Simulation summary

Task: estimate the PET-MAD-S 1.6 (machine-learned potential) result for Br substituting for Se (site 7 of 7) in Pt3ZrTeSe7 (P3m1) (1 in 21) (remark: doubtful: it includes the strain energy of another functional's geometry).
Answer: energy of substitution 0.43 eV

Q: What does HSE give for the (100) surface of MnAg3Se4 (I-42m) (8.8 Å film)?
A: The maximum local spin moment is 3.924 Bohr magnetons.

Q: What does r²SCAN give for the (10-11) surface of V4Cr (R-3m) (10.3 Å film)?
A: The γ_surf is 3.07 J m-2.

Q: What does HSEsol give for a (10-10)-oriented surface of MoCo5 (P-62m) (slab thickness = 15.1 Å) (remark: doubtful)?
A: The electron work function is 4.55 eV.

Q: What does GGA-PBEsol give for Ni_Pt in CoPt2 (I4/mmm) (1/18 substitution)?
A: The DOS near EF (about ±0.4 eV) is 1.075 states/eV per atom, the spin polarization near EF is -39.83 %, the total spin moment ms of the cell is 24.47 Bohr magnetons and the maximum local spin moment is 2.010 Bohr magnetons.

Q: What does LDA give for Sc6PtS2 (P-62m)?
A: The ΔHf is -1.15 eV/atom.

Q: What does HSE give for Ge_P in LiMnPO5 (P-1) (1/4 substitution)?
A: The energy of substitution is 4.51 eV.

Q: What does r2SCAN+SOC give for a (101)-oriented surface of Ba5Sr4Mg (P4/mmm) (slab thickness = 8.6 Å) (remark: doubtful: it includes the strain energy of another functional's geometry)?
A: The γ_surf is 0.42 J m-2.